Compound	Space group	Functional	Remark	Result
SrSc4Pt5	R-3m	r2SCAN+rVV10	-	bulk elastic modulus 88 GPa
Cmcm Pd3S(111) on P-6m2 WC(10-11), fit 2	-	r2SCAN+rVV10	-	separation work 4.57 J m-2; shortest film–substrate distance 2.08 Å; contact potential 0.469 eV
cubic Nb$_3$Ge(100) deposited on trigonal Ge$_2$Sb$_2$Te$_5$(0001), fit 2	-	r2SCAN+rVV10	this method failed a lab check: work of separation	separation work 2.25 J m-2
MoSeTe/PtSSe van der Waals heterostructure	-	r2SCAN+rVV10 with HSE06 band edges	this method failed a lab check: barrier for holes	valence band offset E$_v$(bottom layer) − E$_v$(top layer) -0.916 eV
C49 ZrSi$_2$(010) deposited on tetragonal AgAlSe$_2$(103)	-	r2SCAN+rVV10	this method failed a lab check: work of separation	separation work 1.73 J m-2
orthorhombic Rb$_2$Se$_3$(110) contacted by rhombohedral PdCoO$_2$(01$\bar{1}$2)	-	r2SCAN+rVV10 with HSE06 band edges	this method failed a lab check: a barrier's change between two metals on one substrate	Φ$_{Bn}$ 0.680 eV; Φ$_{Bp}$ 0.864 eV
I4/mmm Ba2SnO4(001) on P4/nmm CaHI(001), fit 2	-	r2SCAN+rVV10	-	separation work 0.256 J m-2; shortest film–substrate distance 3.57 Å; interfacial dipole -0.307 eV
cubic C(100) deposited on tetragonal Ga$_2$AsP(001) [zincblende (100)]	-	r2SCAN+rVV10	-	separation work 3.58 J m-2; shortest film–substrate distance 1.89 Å
orthorhombic BaPd(010) deposited on tetragonal InGaAs$_2$(100) [zincblende (110)]	-	r2SCAN+rVV10	-	shortest film–substrate distance 2.43 Å; interfacial dipole -2.17 eV
orthorhombic BaZnF$_4$(010) deposited on TiO$_2$(110) [P4$_2$/mnm]	-	r2SCAN+rVV10	-	separation work 0.483 J m-2; shortest film–substrate distance 2.12 Å; interfacial dipole -1.18 eV
fcc Ag(110) deposited on perovskite GdScO$_3$(001)	-	r2SCAN+rVV10	-	shortest film–substrate distance 2.21 Å; interfacial dipole -0.0552 eV
LaOBr/PtO$_2$ van der Waals heterostructure	-	r2SCAN+rVV10 with HSE06 band edges	-	conduction band offset E$_c$(top layer) − E$_c$(bottom layer) 2.42 eV
I4/mmm Ca4Bi2O(001) on I-42d SiO2(001)	-	r2SCAN+rVV10 with HSE06 band edges	-	valence band offset E$_v$(film) − E$_v$(substrate) 5.18 eV; conduction band offset E$_c$(film) − E$_c$(substrate) -1.73 eV
monoclinic Bi$_2$Se$_3$O$_{10}$(11$\bar{1}$)/cubic CaSe(100) heterostructure	-	r2SCAN+rVV10 with HSE06 band edges	-	valence band offset E$_v$(film) − E$_v$(substrate) -2.41 eV; conduction band offset E$_c$(film) − E$_c$(substrate) -0.568 eV
Bi(0001)/Ta-ended tungsten carbide-type TaN(10$\bar{1}$2)	-	r2SCAN+rVV10	-	ideal work of separation (W$_{sep}$) 2.18 J m-2; W$_{ad}$ (capped at 2γ_metal) 0.622 J m-2; equilibrium contact angle 0 °; equilibrium interfacial distance d$_0$ 1.92 Å
orthorhombic GeSe(001) contacted by cubic CoSi$_2$(110)	-	r2SCAN+rVV10 with HSE06 band edges	this method failed a lab check: a barrier's change between two metals on one substrate	Φ$_{Bn}$ 0.760 eV; Φ$_{Bp}$ 0.572 eV